First-principles data

[B3LYP-D4/C-PCM with 12 explicit outer waters] aqueous [Sb(H3SiO4)2(OH)(H2O)], seesaw, singlet, ligand bound by 2 O, protonated at O ×6; ligand, in any protonation state: silicate: average Sb–O(ligand) bond length = 2.018 Å, mean bond length ⟨Sb–OH⟩ = 2.041 Å, mean Sb–O(water) bond distance = 2.700 Å, number of solute–outer water hydrogen bonds with the solute as donor = 6, total number of HBs accepted from the outer solvating waters = 5